At the DFT-r2SCAN level, a neutral O vacancy (V_O) in Sr2Bi2O5 (space group Pnma) shows a change in total supercell magnetisation on introducing a vacancy of 0.00 Bohr magnetons.